Calculated properties

K2TaNbO6 (Fm-3m), neutral K interstitial, 30-atom cell, from the pure elements; MACE-MPA-0 (machine-learned potential); formation energy 4.60 eV